Computed values

monoclinic tantalum molybdenum vanadium carbide (Ta$_4$MoVC$_6$) in C2/m, monoclinic, (1 0 0) surface plane, 9.3 Å thick layer by DFT (PBEsol) -> surface energy per unit area 3.57 J/m^2
monoclinic scandium telluride (Sc$_3$Te$_4$) in C2/m, monoclinic, (0 0 1) surface plane, 18.8 Å thick layer by DFT (PBEsol) -> surface energy per unit area 1.00 J/m^2
tetragonal Co-Ni-Zn compound CoNi$_2$Zn in I4/mmm, tetragonal, (1 0 0) surface plane, 3.5 Å thick layer by hybrid DFT (HSE06) (remark: doubtful: it includes the strain energy of another functional's geometry) -> surface energy per unit area 1.50 J/m^2
CsAuTe in Pmma, (001) surface, 14.5 Å film by PET-OMat-S (machine-learned potential) -> surface energy per unit area 0.05 J/m^2
tetragonal Pt-Ni compound Pt$_5$Ni$_4$ in I4/mmm, tetragonal, (1 1 0) surface plane, 17.0 Å thick layer by DFT (PBEsol) -> surface energy per unit area 2.22 J/m^2
BaIrGeO6 in P312, (11-20) surface, 10.2 Å film by DFT (PBEsol) (remark: not the ground state; doubtful: the cell isn't fully relaxed) -> surface energy per unit area 0.63 J/m^2
hexagonal Cu-In compound CuIn in P6/mmm, hexagonal, (10-10) surface plane, 15.3 Å thick layer by DFT (PBEsol) -> surface energy per unit area 1.02 J/m^2
orthorhombic uranium technetium carbide (UTcC$_2$) in Pnma, orthorhombic, (0 0 1) surface plane, 16.4 Å thick layer by rVV10+SOC (remark: doubtful: it includes the strain energy of another functional's geometry) -> surface energy per unit area 2.87 J/m^2